InTe in Fm-3m, -1% biaxial strain in the (111) plane by DFT-PBEsol (remark: doubtful) -> energy relative to the unstrained cell 1.177 meV/atom
rhombohedral NaNCO in R3m, +1% biaxial strain parallel to (11-20) by vdW-DF -> energy relative to the unstrained cell 0.684 meV/atom, mean in-plane stress, positive in tension 0.720 GPa
hexagonal Os in P6₃/mmc, [0001], [1-100] shear strain component = +0.75% by PET-OMAD-S (machine-learned potential) -> energy relative to the unstrained cell 0.527 meV/atom, shear stress 1.603 GPa
zinc blende BAs, +2.4% biaxial strain parallel to (110) by DFT (LDA) -> energy relative to the unstrained cell 16.83 meV/atom, mean in-plane stress, positive in tension 8.143 GPa
orthorhombic Si₂CSn in Fmm2, under uniaxial strain of +2% in the [001] direction, other dimensions fixed by LAK -> energy relative to the unstrained cell 4.079 meV/atom, uniaxial stress, positive in tension 3.601 GPa
LiF, under uniaxial strain of +3% in the [001] direction, other dimensions fixed by DFT (r2SCAN) -> energy relative to the unstrained cell 1.951 meV/atom, uniaxial stress, positive in tension 3.834 GPa
ZnO, -2.4% biaxial strain parallel to (0001), zero out-of-plane strain by rigid-ion Morse (force field) -> energy relative to the unstrained cell 15.82 meV/atom, mean in-plane stress, positive in tension -9.629 GPa
zinc blende ZnS in F-43m, [001], [110] shear strain component = +2.25% by PET-OMAD-S (machine-learned potential) -> energy relative to the unstrained cell 1.418 meV/atom, shear stress 1.060 GPa